Calculated properties

*SiF₂ → *SiF + *F on Mo(110) predosed with oxygen to 10.7 atoms nm⁻², simulation cell of 1.12 nm² in the surface plane
functional: RPBE//rev-vdW-DF2
remark: the layer has a lower arrangement that the search missed; the layer rearranges into a higher form than its reference, and a lower one may exist; any barrier to entering the layer is left out
energy of the transition state relative to the gas-phase reactant: -0.19 eV

Si₂H₆* dissociation to 2 SiH₃* on Ru(0001) pre-covered with 11.8 Si atoms/nm², simulation cell of 1.02 nm² in the surface plane
functional: RPBE//rev-vdW-DF2
remark: the layer has a lower arrangement that the search missed; a lower path, on which other bonds change too, may exist
energy of the transition state relative to the gas-phase reactant: 1.15 eV